Simulation summary

tetragonal AlTi8(001) slab in No. 139, 7.9 Å film by HSE06 (remark: doubtful: it includes the strain energy of another functional's geometry) -> surface energy σ 1.9 J m-2